First-principles data

| Formula | Space group | Theory | Remark | E_form [eV/atom] | measured |
|---|---|---|---|---|---|
| HfSnSiGeO₈ | I4̄m2 | MACE-MPA-0 (machine-learned potential) | - | -2.50 | - |
| La₃AlO₆ | R32 | LDA | doubtful: it includes the strain energy of another functional's geometry | -3.46 | - |
| cubic strontium zirconate | Pm3̄m | TPSS | - | -3.33 | SrZrO3 (Pnma): formation enthalpy = -1778.2 kJ/mol (298 K) |
| ordered Pd₂Si₀.₅Ge₀.₅ | P6̄m2 | RPBE | - | -0.42 | - |